First-principles data

YNiIn5 (P4/mmm) | r2SCAN | reflectance at 589 nm 63.76 % | refractive index at 589 nm 3.305 | extinction coefficient at 589 nm 4.236 | refractive index at 193 nm 0.711 | extinction coefficient at 193 nm 2.225
Cu-In-Bi compound CuIn<sub>2</sub>Bi (R3m, #160), +2.4% biaxial strain parallel to (0001) | PBEsol (remark: doubtful) | energy relative to the unstrained cell 6.022 meV/atom
Sr2Ca3Pt2 (C2/m) | HSE06 | lowest optical phonon at the zone centre (negative if imaginary) 52.16 cm⁻¹
Ta-Hf-W compound Ta<sub>4</sub>HfW<sub>5</sub> (P4/mmm, #123) | WC | calculated band gap 0.00 eV
francium silver copper selenide FrAg<sub>2</sub>CuSe<sub>2</sub> (C2/m, #12) | GAM | hole mass (harmonic mean over directions) 0.800 m_e | shear modulus (Hill average) 6.45 GPa | Young's modulus (Hill average) 16.47 GPa | Poisson's ratio (Hill average) 0.277 | longitudinal speed of sound in a polycrystal 2.052 km/s
LuCuO2 (P63/mmc) | PBEsol | static dielectric constant 11.1
At<sub>2</sub>Ca (P-3m1, #164), (0001)-plane biaxial strain: +3%, cell clamped out of plane | LDA (VWN) | mean electron effective mass 0.21 electron masses
Ti4O5 (I4/m) | PBEsol+U | density of states within about 0.2 eV of the Fermi level 0.397 states/eV per atom
CdSnSeTe, sheet, +1% biaxial strain in its plane | PBEsol | lowest optical phonon at the zone centre (negative if imaginary) 14.55 cm⁻¹
ordered Ge<sub>0.75</sub>Si<sub>0.25</sub> (C2/m, #12), uniaxial strain ∥ [100]: +1.5% | PBEsol (remark: doubtful: the gap is so narrow that the bands may be inverted) | mean electron effective mass 0.11 electron masses
Rh-Ag-Cu compound Rh<sub>4</sub>AgCu (Amm2, #38) | PBEsol | formation energy 0.23 eV per atom
Mn-Co-Al compound MnCoAl (I4mm, #107) | PBEsol | bulk modulus 157 GPa
Fe-Co-Pt compound FeCo<sub>3</sub>Pt (P2<sub>1</sub>/m, #11), (001)-plane biaxial strain: +1.5%, cell clamped out of plane | HISS | calculated band gap 0.00 eV
manganese aluminum oxide MnAlO<sub>3</sub> (R-3, #148) | SevenNet-0 (machine-learned potential) (remark: not the ground state; without LO-TO splitting) | highest zone-center phonon frequency 539 cm⁻¹
magnesium ruthenium hydride Mg<sub>2</sub>RuH<sub>6</sub> (Fm-3m, #225), uniaxial ε_[111] = +2%, ε<sub>⊥</sub> = 0 | PBEsol | mean electron effective mass 0.71 electron masses
lanthanum zirconium niobium oxide LaZrNbO<sub>6</sub> (P-31c, #163), using the LaTiNbO<sub>6</sub> cell parameters | HSE06 | mean electron effective mass 1.53 electron masses